Calculated properties

Within HSE06 on r2SCAN geometries, a Zn atom (with a share of the trapped electrons; neighbours O at 1.94, 1.98 and 2.00 Å; nearest metal Zn at 2.50 Å; 1.76 Å from the defect) at an O vacancy holding one H (charge -1; as H on metal; the missing O was bonded to 4 Zn; nearest metals Zn at 1.6 Å, Zn at 1.8 Å, Zn at 1.9 Å, Zn at 2.1 Å and Zn at 2.9 Å) in amorphous Ga-Zn-O with Ga:Zn = 1:2 (remark: such values missed their lab check; a learned potential made the glass; it may ionize in a larger cell; metals trap two of the electrons, and in HSE06 such forms are almost never as stable as charge +1) is found to have a nuclear quadrupole coupling constant C_Q of ⁶⁷Zn of 14.0 MHz and a quadrupolar asymmetry parameter ηQ of 0.49.